DFT results

When a single palladium adatom at the B-type step edge, with its triangular microfacet, on ruthenium (0001) is calculated with transition-state theory on PBEsol (remark: the same calculation in r2SCAN+rVV10 missed its lab check on barriers), the rate constant k(25 °C) per path for descent of the step by hopping is 180 s⁻¹, the rate constant k(100 °C) per path for descent of the step by hopping is 17000 s⁻¹, the rate constant k(250 °C) per path for descent of the step by hopping is 3.2e+06 s⁻¹ and the rate constant k(400 °C) per path for descent of the step by hopping is 5.8e+07 s⁻¹.

We ran transition-state theory on RPBE with r²SCAN+rVV10's prefactor on a single Ni adatom at a densely packed step edge of Ir(100) (remark: the same calculation in r2SCAN+rVV10 missed its lab check on barriers; functionals disagree on its spin) and found that its rate constant k(25 °C) per path for descent of the step by hopping is 0.00015 s⁻¹, its rate constant k(100 °C) per path for descent of the step by hopping is 0.30 s⁻¹, its rate constant k(250 °C) per path for descent of the step by hopping is 1800 s⁻¹ and its rate constant k(400 °C) per path for descent of the step by hopping is 220000 s⁻¹.

When a single hafnium adatom at the B-type step edge, with its triangular microfacet, on silver (111) is calculated with transition-state theory on PBEsol with r²SCAN+rVV10's prefactor (remark: the same calculation in r2SCAN+rVV10 missed its lab check on barriers; the adatom is metastable, as it's lower once it enters or rearranges the surface), the rate constant k(25 °C) per path for descent of the step by hopping is 0.00015 s⁻¹, the rate constant k(100 °C) per path for descent of the step by hopping is 0.24 s⁻¹, the rate constant k(250 °C) per path for descent of the step by hopping is 1100 s⁻¹ and the rate constant k(400 °C) per path for descent of the step by hopping is 110000 s⁻¹.

When a single Ag adatom at a B step (with a triangular microfacet) of Ti(0001) is calculated with transition-state theory on PBEsol (remark: the same calculation in r2SCAN+rVV10 missed its lab check on barriers), the rate constant k(25 °C) per path for descent of the step by hopping is 0.19 s⁻¹, the rate constant k(100 °C) per path for descent of the step by hopping is 65 s⁻¹, the rate constant k(250 °C) per path for descent of the step by hopping is 50000 s⁻¹ and the rate constant k(400 °C) per path for descent of the step by hopping is 2e+06 s⁻¹.